DFT results

Task: estimate the DFT (PBE) result for CdZnO2 (P-4m2).
Answer: formation energy per atom -1.35 eV atom⁻¹

Q: What does DFT-LDA give for tetragonal gallium gold antimonide (GaAuSb) (P4/nmm, No. 129)?
A: The formation energy per atom is 0.07 eV atom⁻¹.